DFT results

* infinite-layer CuCaO₂, Zr incorporated on the Ca sublattice (ZrCa), 1-in-8 replacement: SCAN+rVV10 (remark: doubtful: it includes the strain energy of another functional's geometry) energy of substitution -1.78 eV
* TiZrSiGe(010) surface (Pm), thickness t = 12.9 Å: PET-OMat-S (machine-learned potential) surface formation energy 1.56 J/m2
* indium rhodium oxide InRhO₃ (Pnma), (001) facet, thickness t = 10.5 Å: DFT-HSE06 valence band maximum below the vacuum level 5.90 eV
* Co-Pt-Pd-Ni compound Co₃Pt₂Pd₂Ni (P4̄m2): DFT-r2SCAN density of states within about 0.4 eV of the Fermi energy 0.874 states/eV per atom, spin polarization around the Fermi energy -67.89 %, maximum site-projected spin moment 2.229 Bohr magnetons
* Ca2Zn3GaGe4 (P-4m2), neutral C interstitial, 30-atom cell, from the pure elements: optPBE-vdW (remark: doubtful: it includes the strain energy of another functional's geometry) formation energy E_f 2.67 eV
* Mg2Sc3Pt3 (P63/mcm), Co substituting for Pt, 1 in 12: DFT-r2SCAN lattice parameter along the a axis 7.972 Å, unit-cell edge length c 5.459 Å, mean distance between the dopant and its 9 nearest neighbours 2.767 Å, volume change per atom -0.878 %
* Rh-Co-Pt compound RhCo₂Pt, thin film exposing the (100) face, ca. 7 Å thick, outermost cobalt exchanged for aluminum: DFT-HSE06 theoretical band-gap energy 0.00 eV
* CuAgSbS₄ (Imma), neutral Cu on the Sb site (CuSb), 28 atoms per supercell, pure elements as reference: DFT-r2SCAN formation energy E_f 1.28 eV
* Ca₂SCl₂ (R3̄m): PET-OMat-S+D3(BJ) (machine-learned potential) volume 25.3 Å³/atom
* Ti₂Zr₃C₄N (Imm2): DFT-r2SCAN crystal density 6.052 g/cm^3, mean distance to the closest neighbouring atom 2.250 Å, lattice parameter along the a axis 3.231 Å, b-axis length 4.543 Å, unit-cell edge length c 16.13 Å, average bond length from Ti to its 6 closest atoms 2.265 Å
* Ta-Ru-Co-Ga compound TaRuCoGa (F4̄3m): DFT-r2SCAN ΘD (elastic) 368.8 K
* Hf-Rh-Al compound HfRhAl (Pnma): r²SCAN+SOC density of states within about 0.4 eV of the Fermi energy 0.466 states/eV per atom
* Bi₂S₂Te (R3̄m), 2D sheet, 3L: r²SCAN+rVV10 EA 4.93 eV
* ruthenium iron silicide RuFeSi (Cmcm), (100) facet, thickness t = 5.7 Å: DFT-HSE06 net spin moment 1.10 μB per atom
* strontium titanium niobium oxide SrTi₂Nb₂O₆ (P4/mmm), neutral vacancy on the O sublattice (VO) (4-fold site), 33 atoms per supercell, pure elements as reference: DFT-PBEsol formation energy E_f 6.44 eV
* GaAl₃Mn₃YO₁₂ (R3̄): DFT-r2SCAN (remark: not the ground state) harmonic mean of the directional hole effective masses 3.329 m0, Hill shear modulus 136.8 GPa, Young's modulus (Voigt–Reuss–Hill average) 342.4 GPa, maximum site-projected spin moment 3.471 Bohr magnetons, enthalpy of mixing ΔH_mix from the Im3̄ end members YMn₃Al₄O₁₂ and YMn₃Ga₄O₁₂ 2.911 meV/atom, ν (Hill average) 0.251